Calculated properties

LDA gives the 8-formula-unit anatase TiO2 cell containing 1 Ca_Ti and 1 oxygen vacancy (V_O) (lowest-energy configuration found, relaxed at zero stress, space group Cm, ideal anatase axes a ≤ b, single domain, clamped, 0 K) (remark: the same calculation in r2SCAN+rVV10 missed its lab check; the anatase cell is probably only metastable; the cell is polar, so this may be a frozen ferroelectric's response) a lowest eigenvalue of ε(0) of 20.1, a median eigenvalue of the static permittivity tensor ε_s of 32.5 and a maximum static dielectric eigenvalue ε_max of 39.7. LDA predicts that TiO2:Hf (rutile, 1 Hf_Ti in 8 f.u.) (single-domain (001) film, -2% epitaxial strain, C2/m phase, parent rutile axes a ≤ b, T = 0 K, fixed strain) (remark: the same calculation in r2SCAN+rVV10 missed its lab check; undoped rutile TiO2 comes out much too soft) has a lowest eigenvalue of ε(0) of 105, a median eigenvalue of the static permittivity tensor ε_s of 195 and a maximum static dielectric eigenvalue ε_max of 305. PBEsol gives K/Ta co-substituted Sr3Ti2O7 (Ruddlesden-Popper phase, 2 K replacing Sr and 2 Ta replacing Ti in 2 f.u.) (lowest arrangement found, stress-free, space group C2, the ideal Ruddlesden-Popper cell's axes a ≤ b, single domain at 0 K and fixed strain) (remark: the same calculation in r2SCAN+rVV10 missed its lab check; a very soft mode makes the permittivity uncertain along one axis; the cell is polar, so this may be a frozen ferroelectric's response) a lowest eigenvalue of ε(0) of 15.4, a median eigenvalue of the static permittivity tensor ε_s of 144 and a maximum static dielectric eigenvalue ε_max of 171. r2SCAN+rVV10 with PBEsol's Born charges and ε∞ predicts that a (001) superlattice of perovskite SrTiO3 and SrSnO3 (1 and 1 cation planes in turn, stress-free, space group P1, pseudocubic axes a ≤ b, single domain at 0 K and fixed strain) (remark: this method missed its lab check; functionals disagree on how polar it is; the cell is polar, so this may be a frozen ferroelectric's response; its symmetry isn't settled; omits the quantum motion that keeps real SrTiO3 non-polar) has a lowest eigenvalue of ε(0) of 26.5, a median eigenvalue of the static permittivity tensor ε_s of 70.4 and a maximum static dielectric eigenvalue ε_max of 113. PBEsol predicts that TiO2 rutile with mixed substitutional and interstitial Sc doping (3 Ti-site Sc and 1 Sc_i per 12 f.u.) (minimum-energy configuration among those tried, relaxed to σ = 0, SG P1, ideal rutile axes a ≤ b, one domain, 0 K, constant strain) (remark: the same calculation in r2SCAN+rVV10 missed its lab check; the rutile cell can't hold a distortion that may lower it; undoped rutile TiO2 comes out much too soft) has a lowest eigenvalue of ε(0) of 37.8, a median eigenvalue of the static permittivity tensor ε_s of 43.9 and a maximum static dielectric eigenvalue ε_max of 86.2. LDA gives Zr-alloyed SrTiO3 perovskite with 1 Zr on the Ti sublattice per 4 formula units ((001) film coherently strained to SrMoO3, space group P1, pseudocubic axes a ≤ b, single domain, 0 K, constant strain) (remark: the same calculation in r2SCAN+rVV10 missed its lab check; for one orientation of the dopants; the cell is polar, so this may be a frozen ferroelectric's response; omits the quantum motion that keeps real SrTiO3 non-polar) a lowest eigenvalue of ε(0) of 57.5, a median eigenvalue of the static permittivity tensor ε_s of 81.5 and a maximum static dielectric eigenvalue ε_max of 100. LDA gives TiO2:Zr (rutile, 1 Zr_Ti in 8 f.u.) ((101) film commensurately strained to IrO2, P-1 symmetry, axes in the ideal rutile setting, single-domain response at constant strain and 0 K) (remark: the same calculation in r2SCAN+rVV10 missed its lab check; a very soft mode makes the permittivity uncertain normal to the film; for one orientation of the dopants; its symmetry isn't settled; undoped rutile TiO2 comes out much too soft) a lowest eigenvalue of ε(0) of 139, a lower bound on the middle principal static permittivity of 170 and a lower bound on the highest principal static permittivity of 340. PBEsol gives a SrTiO3–BaTiO3 perovskite superlattice with (001) orientation (1 and 3 cation planes in turn, stress-free, space group Cm, pseudocubic axes a ≤ b, single domain at 0 K and fixed strain) (remark: the same calculation in r2SCAN+rVV10 missed its lab check; functionals disagree over twofold along one direction; the cell is polar, so this may be a frozen ferroelectric's response; omits the quantum motion that keeps real SrTiO3 non-polar) a lowest eigenvalue of ε(0) of 44.7, a median eigenvalue of the static permittivity tensor ε_s of 86.5 and a maximum static dielectric eigenvalue ε_max of 96.5. LDA gives Ba-alloyed SrTiO3 perovskite with 3 Ba on the Sr sublattice per 4 formula units (lowest arrangement found, (110) film at -2% biaxial strain, space group Pmm2, pseudocubic axes a ≤ b, single domain at 0 K and fixed strain) (remark: the same calculation in r2SCAN+rVV10 missed its lab check; for one orientation of the dopants; the cell is polar, so this may be a frozen ferroelectric's response; omits the quantum motion that keeps real SrTiO3 non-polar) a lowest eigenvalue of ε(0) of 87.9, a median eigenvalue of the static permittivity tensor ε_s of 101 and a maximum static dielectric eigenvalue ε_max of 113. PBEsol predicts that perovskite-type SrTiO3 ((111) film at -0.5% biaxial strain, space group P1, pseudocubic axes a ≤ b ≤ c, single domain at 0 K and fixed strain) (remark: the same calculation in r2SCAN+rVV10 missed its lab check; a very soft mode makes the permittivity uncertain normal to the film; functionals disagree over twofold along one direction; functionals disagree on whether it's polar; the cell is polar, so this may be a frozen ferroelectric's response; its symmetry isn't settled; omits the quantum motion that keeps real SrTiO3 non-polar) has a lowest eigenvalue of ε(0) of 285, a median eigenvalue of the static permittivity tensor ε_s of 434 and a maximum static dielectric eigenvalue ε_max of 1290. PBEsol gives a perovskite SrHfO3 supercell of 8 formula units with 1 Hf vacancy and 2 O vacancies (lowest-energy config. found, stress = 0, SG P1, pseudocubic a ≤ b ≤ c, single domain, 0 K, const. strain) (remark: the same calculation in r2SCAN+rVV10 missed its lab check) a lowest eigenvalue of ε(0) of 21.9, a median eigenvalue of the static permittivity tensor ε_s of 22.9 and a maximum static dielectric eigenvalue ε_max of 27.8. LDA gives La-doped rutile TiO2 with 2 La replacing Ti and 1 O vacancy per 8 formula units (lowest-energy configuration sampled, (001) thin film at +2% biaxial epitaxial strain, space group P1, axes referred to ideal rutile with a ≤ b, monodomain at 0 K and constant strain) (remark: the same calculation in r2SCAN+rVV10 missed its lab check; the rutile cell is partly reconstructed; undoped rutile TiO2 comes out much too soft) a lowest eigenvalue of ε(0) of 12.7, a median eigenvalue of the static permittivity tensor ε_s of 31.0 and a maximum static dielectric eigenvalue ε_max of 39.5.